formula; symmetry; theory; remark; ΔE_f [eV per atom]
Pb2ScNbO6; P4/mmm; r2SCAN; doubtful: it includes the strain energy of another functional's geometry; -2.5
trigonal Mg6 Se5 Te1; P3m1; r2SCAN; -; -1.4